Simulation summary

r²SCAN predicts that B2 SrCd has a shear modulus of 16.4 GPa, a Young's modulus of 40.9 GPa, a Poisson ratio of 0.25, a density of 5.03 g/cm³, a hydrostatic bulk modulus of 26.9 GPa and a universal anisotropy index of 0.66.